First-principles data

FeGeSi in Ima2, collinear AFM, moments changing sign from one (110) plane to the next
functional: DFT (LDA)
remark: doubtful
DOS near E_F (about ±0.4 eV): 0.807 states/eV per atom

Pt2Cu3Al5 in P4/mmm
functional: EAM (force field)
remark: doubtful: it relaxed to a cell whose proportions differ from the given one's by over 8%
elastic stiffness constant C11: 83.16 GPa
elastic stiffness constant C12: 112.0 GPa
elastic stiffness constant C13: 94.30 GPa
elastic stiffness constant C33: 194.1 GPa
elastic stiffness constant C44: 40.80 GPa

C40 tantalum disilicide in P6222
functional: DFT (PBEsol)
DOS near E_F (about ±0.2 eV): 0.366 states/eV per atom

SrCaCd4P4 in C2/m
functional: DFT (PBEsol)
effective mass of electrons: 0.10 m0